Computed values

Compound; Case; Functional; Remark; Calculated desorption energy [eV]
otherwise adsorbate-free InP(110) surface; reaction C2H5* → C2H5(g) (desorption of a radical) at a surface In atom, a neighbouring P bears nothing, 1.47 nm² cell; r2SCAN+rVV10; not checked against measurements; 0.80